Bi$_{2}$Cd$_{2}$Zr$_{3}$S$_{11}$ [P$\bar{3}$m1, No. 164], metal: Al, role: anode / r²SCAN+rVV10 / average discharge voltage to a 0.05 V cutoff vs. Al metal: 0.42 V / gravimetric Al capacity (0.05 V lower cut-off): 338 mAh/g / volume change on Al uptake down to 0.05 V: 12 %